A15 GaV<sub>3</sub> (Pm-3n), [110]–[001] shear strain: +3.38% | DFT-LDA | density of states within about 0.2 eV of the Fermi level 1.762 states/eV per atom
RuCu2 (Fm-3m) | PET-OMat-S (machine-learned potential) | volume 15.6 Å³/atom
WMoC (R3m) | WC | density of states within about 0.2 eV of the Fermi level 0.487 states/eV per atom | mean Fermi velocity 5.844 10⁵ m/s
Cu<sub>4</sub>Pt (R-3m) | WC | density of states within about 0.2 eV of the Fermi level 0.329 states/eV per atom
MoW<sub>2</sub>Si<sub>6</sub> (C222) | PET-MAD-S 1.6 (machine-learned potential) | formation energy -0.30 eV/atom
Zn<sub>2</sub>CaPAs (P2/m) | DFT (PBE) | density of states within about 0.2 eV of the Fermi level 0.266 states/eV per atom
Ge3Si3N8 (C2) | DFT (PBE) (remark: doubtful: it includes the strain energy of another functional's geometry) | formation energy -0.47 eV/atom
Ge<sub>3</sub>Sn (P6<sub>3</sub>mc) | DFT-LDA | computed band gap 0.00 eV